Relaxed structures from a DFT study of these cases:
- a layer of atomic F on the Si-terminated Mo3Si(110) surface; 10.3 F atoms/nm²
- subsurface interstitial F under the Si-terminated Mo3Si(110) surface
- inward diffusion of F at the Si-terminated Mo3Si(110) surface
- outward diffusion of F at the Si-terminated Mo3Si(110) surface
- the transition state for diffusion of F into the Si-terminated Mo3Si(110) surface

They can include metastable forms, forms that only their symmetry keeps from distorting, and reference structures, such as a clean host or a free molecule. Many lattices were held, and may come from another functional. Learned potentials proposed many of the starting structures, and made any amorphous part.

A slab (7 F, 36 Mo and 16 Si atoms), relaxed in rev-vdW-DF2 with the first 16 atoms held:
59
Lattice="8.4742 0 0 -2.8247 7.9895 0 0 0 23.9" pbc="T T F"
Si 0 0 5.5
Si 4.237 0 5.5
Si -1.412 3.995 5.5
Si 2.825 3.995 5.5
Mo 6.356 1.498 6.365
Mo 0.706 2.497 6.365
Mo 0.706 5.493 6.365
Mo 3.531 6.491 6.365
Mo 2.119 0 7.23
Mo 3.531 1.997 7.23
Mo 4.943 3.995 7.23
Mo -2.119 5.992 7.23
Mo 7.768 0.499 8.095
Mo -0.706 3.495 8.095
Mo 2.119 4.494 8.095
Mo 2.119 7.49 8.095
Si 1.409 2.001 8.927
Si 5.655 1.994 8.93
Si 0.005 5.986 8.925
Si 4.23 5.991 8.925
Mo 3.51 0.511 9.834
Mo 3.554 3.476 9.845
Mo 6.333 4.506 9.837
Mo -2.112 7.477 9.828
Mo 6.354 0 10.679
Mo -0.702 2 10.684
Mo 0.71 3.994 10.675
Mo 2.124 5.987 10.671
Mo 2.093 1.51 11.539
Mo 4.91 5.512 11.537
Mo -0.699 6.488 11.52
Mo 4.978 2.461 11.552
Si 2.817 4.015 12.413
Si 7.068 3.96 12.397
Si 1.446 7.988 12.388
Si 5.626 7.981 12.401
Mo 0.743 5.465 13.244
Mo 0.665 2.534 13.34
Mo 6.478 1.432 13.406
Mo 3.47 6.542 13.374
Mo 3.539 2.009 14.019
Mo 4.939 4 14.02
Mo -2.074 5.968 14.042
Mo 2.118 0.005 14.057
Mo 8.092 0.363 15.029
Mo -0.758 3.689 14.988
Mo 2.027 4.415 15.032
Mo 1.857 7.576 14.962
Si 5.546 2.051 15.681
Si 4.265 5.829 15.697
Si -0.021 6.033 15.831
Si 1.737 2.038 15.928
F 5.233 0.794 16.826
F 0.265 1.446 16.751
F 6.463 2.927 16.832
F 4.718 7.065 16.8
F 3.467 4.955 16.913
F 2.577 1.873 17.32
F -0.482 6.294 17.384

A slab (7 F, 36 Mo and 16 Si atoms), relaxed in rev-vdW-DF2 with the first 16 atoms held:
59
Lattice="8.4742 0 0 -2.8247 7.9895 0 0 0 23.9" pbc="T T F"
Si 0 0 5.5
Si 4.237 0 5.5
Si -1.412 3.995 5.5
Si 2.825 3.995 5.5
Mo 6.356 1.498 6.365
Mo 0.706 2.497 6.365
Mo 0.706 5.493 6.365
Mo 3.531 6.491 6.365
Mo 2.119 0 7.23
Mo 3.531 1.997 7.23
Mo 4.943 3.995 7.23
Mo -2.119 5.992 7.23
Mo 7.768 0.499 8.095
Mo -0.706 3.495 8.095
Mo 2.119 4.494 8.095
Mo 2.119 7.49 8.095
Si 1.406 2.003 8.926
Si 5.655 1.995 8.932
Si 0.008 5.985 8.928
Si 4.23 5.993 8.926
Mo 3.508 0.511 9.831
Mo 3.55 3.478 9.841
Mo 6.332 4.506 9.836
Mo -2.106 7.476 9.829
Mo 6.357 0.002 10.679
Mo -0.703 2.001 10.689
Mo 0.706 3.995 10.679
Mo 2.127 5.989 10.686
Mo 2.092 1.509 11.538
Mo 4.91 5.51 11.539
Mo -0.696 6.479 11.529
Mo 4.969 2.472 11.55
Si 8.463 0.001 12.392
Si 2.828 3.994 12.419
Si 7.048 3.966 12.403
Si 1.444 7.988 12.381
Mo 0.763 5.447 13.243
Mo 6.469 1.435 13.35
Mo 0.673 2.533 13.333
Mo 3.49 6.522 13.358
Mo 3.538 1.994 14.035
Mo -2.063 5.995 14.017
Mo -0.69 7.984 14.048
Mo 4.92 4.051 14.115
Mo 7.98 0.338 14.972
Mo -0.771 3.662 14.969
Mo 2.069 4.394 14.997
Mo 1.942 7.566 14.954
Si 5.531 2.092 15.635
Si -0.016 6.02 15.763
Si 1.639 1.974 15.905
Si 4.602 5.282 16.277
F 4.354 6.963 16.613
F 0.173 1.367 16.755
F 3.118 4.86 16.991
F 2.492 1.836 17.292
F 5.687 1.931 17.253
F -0.244 6.324 17.357
F 5.579 4.975 17.524

A slab (7 F, 36 Mo and 16 Si atoms), relaxed in rev-vdW-DF2 with the first 16 atoms held:
59
Lattice="8.4742 0 0 -2.8247 7.9895 0 0 0 23.9" pbc="T T F"
Si 0 0 5.5
Si 4.237 0 5.5
Si -1.412 3.995 5.5
Si 2.825 3.995 5.5
Mo 6.356 1.498 6.365
Mo 0.706 2.497 6.365
Mo 0.706 5.493 6.365
Mo 3.531 6.491 6.365
Mo 2.119 0 7.23
Mo 3.531 1.997 7.23
Mo 4.943 3.995 7.23
Mo -2.119 5.992 7.23
Mo 7.768 0.499 8.095
Mo -0.706 3.495 8.095
Mo 2.119 4.494 8.095
Mo 2.119 7.49 8.095
Si 1.404 2.004 8.921
Si 5.655 1.997 8.927
Si 0.002 5.987 8.927
Si 4.232 5.996 8.928
Mo 3.513 0.512 9.825
Mo 3.555 3.479 9.835
Mo 6.328 4.514 9.836
Mo -2.095 7.473 9.835
Mo 6.355 0.002 10.672
Mo 7.757 2.004 10.673
Mo 0.696 4.003 10.673
Mo 2.117 5.992 10.672
Mo 2.102 1.51 11.504
Mo 4.973 2.468 11.544
Mo 4.898 5.525 11.547
Mo -0.67 6.473 11.544
Si 8.433 0.013 12.375
Si -1.407 3.991 12.389
Si 2.799 4.029 12.375
Si 1.425 7.981 12.376
Mo 0.662 2.529 13.249
Mo 6.402 1.412 13.377
Mo 0.803 5.478 13.377
Mo 3.448 6.55 13.422
Mo 2.091 0.032 14.047
Mo 3.491 2.012 14.047
Mo 4.923 3.997 14.005
Mo 6.347 6.01 14.005
Mo -0.762 3.534 14.916
Mo 7.991 0.38 15.08
Mo 2.305 4.323 15.079
Mo 1.832 7.693 15.072
Si 5.528 2.205 15.666
Si 4.482 5.819 15.694
Si -0.236 6.037 15.667
Si 1.442 1.976 15.77
F 7.671 0.401 16.948
F 2.18 4.619 16.948
F 2.045 7.543 16.932
F 1.785 1.736 17.336
F 5.569 2.325 17.274
F 4.584 5.746 17.292
F -0.335 5.96 17.275

A slab (7 F, 36 Mo and 16 Si atoms), relaxed in rev-vdW-DF2 with the first 16 atoms held:
59
Lattice="8.4742 0 0 -2.8247 7.9895 0 0 0 23.9" pbc="T T F"
Si 0 0 5.5
Si 4.237 0 5.5
Si -1.412 3.995 5.5
Si 2.825 3.995 5.5
Mo 6.356 1.498 6.365
Mo 0.706 2.497 6.365
Mo 0.706 5.493 6.365
Mo 3.531 6.491 6.365
Mo 2.119 0 7.23
Mo 3.531 1.997 7.23
Mo 4.943 3.995 7.23
Mo -2.119 5.992 7.23
Mo 7.768 0.499 8.095
Mo -0.706 3.495 8.095
Mo 2.119 4.494 8.095
Mo 2.119 7.49 8.095
Si 1.404 1.999 8.928
Si 5.657 1.991 8.927
Si 0.005 5.989 8.93
Si 4.233 5.997 8.928
Mo 3.513 0.51 9.84
Mo 3.542 3.485 9.83
Mo 6.341 4.503 9.84
Mo -2.096 7.471 9.844
Mo -0.703 1.994 10.684
Mo 0.698 4.002 10.685
Mo 2.114 5.997 10.686
Mo 3.534 7.987 10.684
Mo 2.1 1.509 11.531
Mo 4.951 2.49 11.526
Mo 4.923 5.499 11.531
Mo -0.671 6.461 11.55
Si -1.418 4.014 12.435
Si 2.804 4.004 12.396
Si 1.407 7.981 12.428
Si 5.635 7.975 12.414
Mo 6.395 1.475 13.248
Mo 0.647 2.556 13.273
Mo 3.466 6.517 13.287
Mo 0.763 5.449 13.375
Mo 2.075 0.071 14.015
Mo 3.519 2.007 14.083
Mo 4.941 4.005 14.085
Mo -2.113 6.021 14.115
Mo 7.747 0.511 14.994
Mo -0.804 3.473 14.995
Mo 2.324 4.357 15.036
Mo 2.092 7.573 14.98
Si 1.398 1.908 15.751
Si 5.64 2.009 15.813
Si 4.34 6.038 15.762
Si -0.853 6.265 16.315
F 0.709 6.87 16.634
F 2.058 4.539 16.908
F -0.628 4.692 16.901
F 1.659 1.768 17.345
F 5.249 2.243 17.379
F 4.462 5.799 17.362
F -1.563 6.931 17.591

A slab (7 F, 36 Mo and 16 Si atoms), relaxed in rev-vdW-DF2 with the first 16 atoms held:
59
Lattice="8.4742 0 0 -2.8247 7.9895 0 0 0 23.9" pbc="T T F"
Si 0 0 5.5
Si 4.237 0 5.5
Si -1.412 3.995 5.5
Si 2.825 3.995 5.5
Mo 6.356 1.498 6.365
Mo 0.706 2.497 6.365
Mo 0.706 5.493 6.365
Mo 3.531 6.491 6.365
Mo 2.119 0 7.23
Mo 3.531 1.997 7.23
Mo 4.943 3.995 7.23
Mo -2.119 5.992 7.23
Mo 7.768 0.499 8.095
Mo -0.706 3.495 8.095
Mo 2.119 4.494 8.095
Mo 2.119 7.49 8.095
Si 1.418 1.995 8.938
Si 5.669 1.991 8.884
Si 0.007 5.987 8.931
Si 4.242 5.979 8.942
Mo 3.521 0.518 9.842
Mo 3.548 3.485 9.827
Mo -2.098 7.471 9.832
Mo 6.333 4.512 9.864
Mo 3.575 7.938 10.645
Mo -0.673 1.982 10.664
Mo 0.689 4.004 10.688
Mo 2.116 5.995 10.709
Mo 5.027 2.39 11.354
Mo 2.123 1.545 11.574
Mo 4.894 5.472 11.642
Mo -0.661 6.507 11.561
Si 4.198 0.003 12.416
Si 2.757 4.046 12.445
Si -1.346 4.111 12.411
Si -2.763 7.952 12.368
Mo 6.524 1.229 13.198
Mo 0.63 2.623 13.298
F 5.108 2.643 13.42
Mo 0.767 5.531 13.417
Mo 3.362 6.561 13.429
Mo 2.034 0.079 14.131
Mo 6.249 6.026 14.121
Mo 3.266 2.136 14.34
Mo 4.565 4.3 14.461
Mo 7.799 0.521 15.029
Mo -0.833 3.54 14.995
Mo 1.839 7.792 15.187
Mo 2.103 4.43 15.328
Si -0.268 6.096 15.732
Si 1.242 2.009 15.889
Si 4.288 6.256 15.934
Si 5.66 2.118 15.958
F 1.805 7.578 17.075
F 2.008 4.722 17.188
F -0.457 6.013 17.333
F 1.379 1.66 17.474
F 4.352 6.308 17.546
F 5.548 2.334 17.564

A slab (7 F, 36 Mo and 16 Si atoms), relaxed in rev-vdW-DF2 with the first 16 atoms held:
59
Lattice="8.4742 0 0 -2.8247 7.9895 0 0 0 23.9" pbc="T T F"
Si 0 0 5.5
Si 4.237 0 5.5
Si -1.412 3.995 5.5
Si 2.825 3.995 5.5
Mo 6.356 1.498 6.365
Mo 0.706 2.497 6.365
Mo 0.706 5.493 6.365
Mo 3.531 6.491 6.365
Mo 2.119 0 7.23
Mo 3.531 1.997 7.23
Mo 4.943 3.995 7.23
Mo -2.119 5.992 7.23
Mo 7.768 0.499 8.095
Mo -0.706 3.495 8.095
Mo 2.119 4.494 8.095
Mo 2.119 7.49 8.095
Si 1.402 2.006 8.926
Si 5.647 2.007 8.936
Si 0.003 6.003 8.931
Si 4.222 6.001 8.919
Mo 3.521 0.514 9.826
Mo 6.337 4.525 9.821
Mo -2.085 7.488 9.831
Mo 3.538 3.495 9.875
Mo 0.653 4.006 10.642
Mo 6.34 0.001 10.665
Mo 7.744 1.994 10.693
Mo 2.101 5.998 10.685
Mo 4.986 5.628 11.443
Mo 2.067 1.434 11.523
Mo 4.949 2.46 11.568
Mo -0.664 6.464 11.564
Si 2.527 3.773 12.341
Si 4.216 -0.001 12.421
Si -1.396 4.008 12.413
Si 5.604 7.96 12.425
F 3.895 4.821 13.017
Mo 6.381 1.467 13.328
Mo 0.587 2.46 13.304
Mo 0.819 5.444 13.42
Mo 3.35 6.759 13.565
Mo 2.102 0.018 14.102
Mo 6.355 5.984 14.071
Mo 3.524 2.018 14.183
Mo 5.18 3.788 14.339
Mo 7.842 0.511 15.033
Mo -0.714 3.473 15.07
Mo 2.193 4.224 15.24
Mo 1.809 7.741 15.216
Si 4.429 5.906 15.72
Si -0.25 5.996 15.742
Si 1.392 1.88 15.882
Si 5.788 1.993 15.995
F 2.358 4.603 17.089
F 1.93 7.403 17.073
F 4.545 6.204 17.303
F 1.659 1.494 17.442
F -0.38 5.942 17.352
F 5.555 2.209 17.587

A slab (7 F, 36 Mo and 16 Si atoms), relaxed in rev-vdW-DF2 with the first 16 atoms held:
59
Lattice="8.4742 0 0 -2.8247 7.9895 0 0 0 23.9" pbc="T T F"
Si 0 0 5.5
Si 4.237 0 5.5
Si -1.412 3.995 5.5
Si 2.825 3.995 5.5
Mo 6.356 1.498 6.365
Mo 0.706 2.497 6.365
Mo 0.706 5.493 6.365
Mo 3.531 6.491 6.365
Mo 2.119 0 7.23
Mo 3.531 1.997 7.23
Mo 4.943 3.995 7.23
Mo -2.119 5.992 7.23
Mo 7.768 0.499 8.095
Mo -0.706 3.495 8.095
Mo 2.119 4.494 8.095
Mo 2.119 7.49 8.095
Si 1.399 2.006 8.944
Si 5.642 2.031 8.896
Si 4.248 5.991 8.933
Si 0.005 5.995 8.959
Mo 3.509 0.513 9.831
Mo 3.552 3.478 9.847
Mo 6.352 4.488 9.843
Mo -2.086 7.483 9.85
Mo 6.248 0.08 10.499
Mo 7.767 1.985 10.712
Mo 0.694 4 10.72
Mo 2.098 5.991 10.684
Mo 4.917 5.322 11.542
Mo 2.195 1.572 11.552
Mo 4.961 2.473 11.562
Mo -0.69 6.495 11.631
F 4.401 7.224 12.196
Si 0.288 0.258 12.526
Si -1.381 4.007 12.459
Si 2.825 4.046 12.454
Si 1.427 7.959 12.468
Mo 6.376 1.492 13.346
Mo 0.706 2.63 13.345
Mo 0.803 5.445 13.507
Mo 3.256 6.424 13.741
Mo 6.359 5.975 14.11
Mo 2.149 0.013 14.182
Mo 3.52 2.014 14.153
Mo 4.973 3.95 14.154
Mo 7.819 0.489 15.031
Mo -0.767 3.462 15.058
Mo 2.367 4.246 15.26
Mo 1.827 7.724 15.298
Si 4.535 5.888 15.83
Si -0.254 6.008 15.773
Si 1.348 1.907 15.858
Si 5.678 2.074 15.874
F 2.305 4.486 17.125
F 1.918 7.421 17.158
F 1.612 1.579 17.432
F 5.438 2.42 17.448
F -0.359 5.769 17.369
F 4.615 6.032 17.433

A slab (7 F, 36 Mo and 16 Si atoms), relaxed in rev-vdW-DF2 with the first 16 atoms held:
59
Lattice="8.4742 0 0 -2.8247 7.9895 0 0 0 23.9" pbc="T T F"
Si 0 0 5.5
Si 4.237 0 5.5
Si -1.412 3.995 5.5
Si 2.825 3.995 5.5
Mo 6.356 1.498 6.365
Mo 0.706 2.497 6.365
Mo 0.706 5.493 6.365
Mo 3.531 6.491 6.365
Mo 2.119 0 7.23
Mo 3.531 1.997 7.23
Mo 4.943 3.995 7.23
Mo -2.119 5.992 7.23
Mo 7.768 0.499 8.095
Mo -0.706 3.495 8.095
Mo 2.119 4.494 8.095
Mo 2.119 7.49 8.095
Si 1.398 2 8.935
Si 5.645 2.04 8.906
Si -0.039 5.982 8.921
Si 4.265 5.976 8.935
Mo 3.491 0.525 9.821
Mo 3.556 3.488 9.876
Mo 6.381 4.475 9.887
Mo -2.093 7.451 9.888
Mo 6.302 0.103 10.498
Mo 2.012 6.006 10.521
Mo -0.69 1.982 10.708
Mo 0.72 3.985 10.708
Mo 2.144 1.491 11.569
Mo 4.967 2.455 11.575
Mo -0.621 6.458 11.62
Mo 5.111 5.344 11.71
F 3.471 6.573 11.91
Si 0.098 0.015 12.477
Si 4.2 0.006 12.539
Si -1.317 3.934 12.478
Si 2.824 3.932 12.492
Mo 6.409 1.383 13.327
Mo 0.697 2.519 13.336
Mo 0.867 5.437 13.513
Mo 3.425 6.45 13.988
Mo -2.048 5.932 14.128
Mo 3.536 1.987 14.197
Mo 5.001 3.894 14.169
Mo -0.712 7.984 14.178
Mo -0.727 3.439 15.047
Mo 7.822 0.436 15.069
Mo 2.41 4.257 15.284
Mo 1.827 7.706 15.357
Si -0.215 5.991 15.803
Si 1.37 1.896 15.87
Si 5.739 2.046 15.884
Si 4.706 5.751 15.952
F 2.33 4.491 17.153
F 1.921 7.454 17.221
F 1.605 1.573 17.449
F -0.325 5.767 17.401
F 5.507 2.419 17.455
F 4.84 5.823 17.551

A slab (7 F, 36 Mo and 16 Si atoms), relaxed in rev-vdW-DF2 with the first 16 atoms held:
59
Lattice="8.4742 0 0 -2.8247 7.9895 0 0 0 23.9" pbc="T T F"
Si 0 0 5.5
Si 4.237 0 5.5
Si -1.412 3.995 5.5
Si 2.825 3.995 5.5
Mo 6.356 1.498 6.365
Mo 0.706 2.497 6.365
Mo 0.706 5.493 6.365
Mo 3.531 6.491 6.365
Mo 2.119 0 7.23
Mo 3.531 1.997 7.23
Mo 4.943 3.995 7.23
Mo -2.119 5.992 7.23
Mo 7.768 0.499 8.095
Mo -0.706 3.495 8.095
Mo 2.119 4.494 8.095
Mo 2.119 7.49 8.095
Si 1.387 2.004 8.918
Si 5.658 2.006 8.93
Si -0.014 6.005 8.94
Si 4.23 6.008 8.93
Mo 3.522 0.522 9.813
Mo 3.552 3.502 9.817
Mo 6.333 4.514 9.832
Mo -2.103 7.475 9.893
Mo 6.318 0.004 10.653
Mo 7.746 2.008 10.684
Mo 0.674 4.02 10.659
Mo 2.096 5.988 10.698
Mo 2.175 1.625 11.415
Mo 4.938 2.472 11.532
Mo 4.853 5.42 11.549
Mo -0.665 6.433 11.612
Si 2.793 3.984 12.414
Si 7.027 3.989 12.403
Si 5.315 7.715 12.391
Si 1.403 7.965 12.439
F 1.094 0.741 12.957
Mo 6.371 1.408 13.286
Mo 0.597 2.746 13.33
Mo 0.81 5.443 13.43
Mo 3.351 6.443 13.462
Mo 3.491 1.978 14.142
Mo 4.931 3.947 14.097
Mo 6.369 5.941 14.11
Mo -0.494 7.773 14.384
Mo -0.848 3.501 15.04
Mo 7.711 0.495 15.078
Mo 2.343 4.237 15.187
Mo 1.942 7.638 15.262
Si 4.431 5.901 15.739
Si 1.309 1.869 15.838
Si 5.629 2.02 15.826
Si -0.163 5.836 15.885
F 2.327 4.438 17.067
F 2.048 7.31 17.12
F 4.578 6.013 17.343
F 1.571 1.644 17.43
F 5.389 2.4 17.393
F -0.235 5.716 17.493

A slab (7 F, 36 Mo and 16 Si atoms), relaxed in rev-vdW-DF2 with the first 16 atoms held:
59
Lattice="8.4742 0 0 -2.8247 7.9895 0 0 0 23.9" pbc="T T F"
Si 0 0 5.5
Si 4.237 0 5.5
Si -1.412 3.995 5.5
Si 2.825 3.995 5.5
Mo 6.356 1.498 6.365
Mo 0.706 2.497 6.365
Mo 0.706 5.493 6.365
Mo 3.531 6.491 6.365
Mo 2.119 0 7.23
Mo 3.531 1.997 7.23
Mo 4.943 3.995 7.23
Mo -2.119 5.992 7.23
Mo 7.768 0.499 8.095
Mo -0.706 3.495 8.095
Mo 2.119 4.494 8.095
Mo 2.119 7.49 8.095
Si 1.404 1.999 8.926
Si 5.659 1.992 8.924
Si 0.004 5.988 8.931
Si 4.234 5.998 8.926
Mo 3.507 0.514 9.834
Mo 3.547 3.482 9.826
Mo 6.332 4.514 9.832
Mo -2.091 7.471 9.837
Mo -0.698 1.994 10.679
Mo 0.703 3.995 10.676
Mo 2.122 5.994 10.67
Mo 3.538 7.981 10.671
Mo 2.097 1.519 11.539
Mo 4.956 2.482 11.512
Mo 4.907 5.514 11.546
Mo -0.662 6.469 11.557
Si -1.383 3.991 12.371
Si 2.816 4.009 12.37
Si 1.428 7.962 12.385
Si 5.641 7.987 12.391
Mo 6.387 1.453 13.252
Mo 0.673 2.559 13.351
Mo 0.812 5.453 13.392
Mo 3.437 6.515 13.383
Mo 2.124 0.012 14.047
Mo 4.97 3.957 14.039
Mo -2.097 5.971 14.011
Mo 3.538 1.985 14.059
Mo 7.815 0.442 14.915
Mo -0.857 3.534 14.995
Mo 2.407 4.314 15.052
Mo 1.913 7.678 15.1
Si 4.479 5.928 15.669
Si -0.204 6.065 15.677
Si 5.616 2.049 15.754
Si 1.41 1.886 15.856
F 0.179 2.822 16.792
F 2.256 4.453 16.929
F 2.024 7.394 16.97
F 2.073 1.34 17.233
F 5.426 2.342 17.343
F -0.286 5.92 17.281
F 4.587 6.037 17.278

A slab (7 F, 36 Mo and 16 Si atoms), relaxed in rev-vdW-DF2 with the first 16 atoms held:
59
Lattice="8.4742 0 0 -2.8247 7.9895 0 0 0 23.9" pbc="T T F"
Si 0 0 5.5
Si 4.237 0 5.5
Si -1.412 3.995 5.5
Si 2.825 3.995 5.5
Mo 6.356 1.498 6.365
Mo 0.706 2.497 6.365
Mo 0.706 5.493 6.365
Mo 3.531 6.491 6.365
Mo 2.119 0 7.23
Mo 3.531 1.997 7.23
Mo 4.943 3.995 7.23
Mo -2.119 5.992 7.23
Mo 7.768 0.499 8.095
Mo -0.706 3.495 8.095
Mo 2.119 4.494 8.095
Mo 2.119 7.49 8.095
Si 1.403 2 8.922
Si 5.659 1.994 8.922
Si 0.004 5.988 8.927
Si 4.233 5.996 8.927
Mo 3.507 0.515 9.831
Mo 3.555 3.48 9.831
Mo 6.331 4.514 9.835
Mo -2.094 7.47 9.835
Mo 6.361 0.001 10.67
Mo -0.706 1.997 10.688
Mo 0.701 3.993 10.67
Mo 2.119 5.992 10.671
Mo 2.085 1.517 11.523
Mo 4.977 2.478 11.523
Mo 4.905 5.523 11.542
Mo -0.668 6.462 11.543
Si 8.455 0.003 12.393
Si -1.393 3.992 12.394
Si 2.804 4.033 12.359
Si 1.434 7.951 12.359
Mo 6.395 1.437 13.342
Mo 0.667 2.558 13.342
Mo 0.791 5.435 13.392
Mo 3.446 6.55 13.392
Mo 3.531 1.997 13.98
Mo 4.924 4.013 14.013
Mo -2.119 5.992 14.035
Mo -0.686 7.972 14.013
Mo 7.946 0.494 14.993
Mo -0.884 3.499 14.993
Mo 2.353 4.296 15.076
Mo 1.884 7.687 15.077
Si 1.692 1.825 15.689
Si 5.37 2.17 15.689
Si -0.205 6.025 15.676
Si 4.443 5.958 15.677
F -0.706 1.998 16.57
F 2.198 4.49 16.954
F 2.037 7.492 16.954
F 1.818 1.63 17.285
F 5.242 2.363 17.285
F -0.286 5.965 17.287
F 4.524 6.019 17.288

A slab (7 F, 36 Mo and 16 Si atoms), relaxed in rev-vdW-DF2 with the first 16 atoms held:
59
Lattice="8.4742 0 0 -2.8247 7.9895 0 0 0 23.9" pbc="T T F"
Si 0 0 5.5
Si 4.237 0 5.5
Si -1.412 3.995 5.5
Si 2.825 3.995 5.5
Mo 6.356 1.498 6.365
Mo 0.706 2.497 6.365
Mo 0.706 5.493 6.365
Mo 3.531 6.491 6.365
Mo 2.119 0 7.23
Mo 3.531 1.997 7.23
Mo 4.943 3.995 7.23
Mo -2.119 5.992 7.23
Mo 7.768 0.499 8.095
Mo -0.706 3.495 8.095
Mo 2.119 4.494 8.095
Mo 2.119 7.49 8.095
Si 1.404 2 8.921
Si 5.657 1.995 8.924
Si 0.003 5.987 8.93
Si 4.234 5.998 8.93
Mo 3.517 0.509 9.83
Mo 3.547 3.485 9.833
Mo 6.328 4.518 9.841
Mo -2.094 7.472 9.837
Mo 7.766 1.999 10.674
Mo 0.698 4.001 10.671
Mo 2.121 5.993 10.678
Mo 3.539 7.985 10.681
Mo 2.105 1.51 11.511
Mo 4.952 2.481 11.523
Mo -0.662 6.473 11.548
Mo 4.895 5.52 11.556
Si -1.392 4 12.385
Si 2.805 4.022 12.386
Si 1.428 7.956 12.391
Si 5.627 7.984 12.405
Mo 0.67 2.532 13.246
Mo 6.379 1.435 13.267
Mo 0.81 5.455 13.396
Mo 3.455 6.502 13.469
Mo 4.949 3.957 14.014
Mo 6.353 5.973 14.008
Mo 2.105 0.021 14.057
Mo 3.513 2.007 14.065
Mo -0.778 3.477 14.937
Mo 7.867 0.519 14.959
Mo 2.327 4.313 15.098
Mo 1.851 7.679 15.075
Si 5.632 2.108 15.729
Si -0.263 6.03 15.682
Si 1.384 1.931 15.787
Si 4.667 5.907 15.87
F 4.73 7.38 16.804
F 2.009 7.449 16.943
F 2.189 4.61 16.953
F 4.823 5.017 17.211
F 5.479 2.227 17.336
F -0.335 5.931 17.291
F 1.74 1.684 17.353

A slab (7 F, 36 Mo and 16 Si atoms), relaxed in rev-vdW-DF2 with the first 16 atoms held:
59
Lattice="8.4742 0 0 -2.8247 7.9895 0 0 0 23.9" pbc="T T F"
Si 0 0 5.5
Si 4.237 0 5.5
Si -1.412 3.995 5.5
Si 2.825 3.995 5.5
Mo 6.356 1.498 6.365
Mo 0.706 2.497 6.365
Mo 0.706 5.493 6.365
Mo 3.531 6.491 6.365
Mo 2.119 0 7.23
Mo 3.531 1.997 7.23
Mo 4.943 3.995 7.23
Mo -2.119 5.992 7.23
Mo 7.768 0.499 8.095
Mo -0.706 3.495 8.095
Mo 2.119 4.494 8.095
Mo 2.119 7.49 8.095
Si 1.405 1.999 8.924
Si 5.658 1.994 8.921
Si 0.004 5.987 8.93
Si 4.234 5.998 8.929
Mo 3.514 0.51 9.834
Mo 3.545 3.486 9.829
Mo 6.331 4.512 9.836
Mo -2.091 7.466 9.841
Mo -0.704 1.995 10.674
Mo 0.699 3.999 10.682
Mo 2.116 5.992 10.677
Mo 3.539 7.983 10.67
Mo 2.107 1.516 11.526
Mo 4.956 2.486 11.51
Mo 4.902 5.512 11.548
Mo -0.658 6.464 11.555
Si -1.388 3.999 12.4
Si 2.81 4.029 12.39
Si 1.433 7.963 12.385
Si 5.632 7.988 12.384
Mo 6.392 1.462 13.244
Mo 0.68 2.563 13.28
Mo 3.429 6.528 13.392
Mo 0.783 5.485 13.468
Mo 2.117 0.034 14.014
Mo -2.117 6.012 14.005
Mo 3.55 1.99 14.065
Mo 4.96 3.973 14.057
Mo 7.836 0.511 14.936
Mo -0.825 3.495 14.955
Mo 2.394 4.306 15.072
Mo 1.912 7.667 15.099
Si 1.438 1.873 15.717
Si 4.499 5.954 15.68
Si 5.681 2.056 15.787
Si -0.422 6.074 15.867
F -0.485 4.599 16.804
F 2.227 4.517 16.94
F 2.05 7.361 16.953
F -0.586 6.96 17.211
F 1.554 1.777 17.329
F 4.578 6.049 17.29
F 5.317 2.3 17.353

A slab (7 F, 36 Mo and 16 Si atoms), relaxed in rev-vdW-DF2 with the first 16 atoms held:
59
Lattice="8.4742 0 0 -2.8247 7.9895 0 0 0 23.9" pbc="T T F"
Si 0 0 5.5
Si 4.237 0 5.5
Si -1.412 3.995 5.5
Si 2.825 3.995 5.5
Mo 6.356 1.498 6.365
Mo 0.706 2.497 6.365
Mo 0.706 5.493 6.365
Mo 3.531 6.491 6.365
Mo 2.119 0 7.23
Mo 3.531 1.997 7.23
Mo 4.943 3.995 7.23
Mo -2.119 5.992 7.23
Mo 7.768 0.499 8.095
Mo -0.706 3.495 8.095
Mo 2.119 4.494 8.095
Mo 2.119 7.49 8.095
Si 1.421 2.001 8.924
Si 5.666 1.995 8.927
Si 0.009 5.977 8.925
Si 4.245 5.992 8.943
Mo 3.525 0.516 9.83
Mo 3.553 3.49 9.823
Mo -2.087 7.482 9.821
Mo 6.344 4.511 9.877
Mo -0.677 1.96 10.649
Mo 0.727 3.982 10.651
Mo 2.123 5.974 10.681
Mo 3.541 7.964 10.693
Mo 2.11 1.511 11.535
Mo 4.885 2.412 11.524
Mo -0.616 6.601 11.473
Mo 4.886 5.496 11.607
Si 6.909 3.63 12.319
Si 8.469 0.011 12.403
Si 2.829 3.984 12.427
Si 1.416 7.943 12.433
F -0.879 5.188 12.974
Mo 6.372 1.355 13.319
Mo 0.675 2.548 13.31
Mo 3.453 6.535 13.425
Mo 1.075 5.493 13.655
Mo 2.136 0.017 14.119
Mo 3.572 1.99 14.141
Mo 4.968 3.996 14.145
Mo 6.148 6.128 14.226
Mo 7.823 0.518 15.054
Mo -0.707 3.391 15.11
Mo 1.909 7.709 15.23
Mo 2.464 4.236 15.263
Si 1.404 1.863 15.837
Si -0.241 6.067 15.751
Si 5.687 2.072 15.857
Si 4.35 5.973 15.871
F 2.254 4.443 17.139
F 1.904 7.473 17.104
F -0.344 5.812 17.343
F 1.653 1.531 17.412
F 5.38 2.389 17.425
F 4.475 6.147 17.473
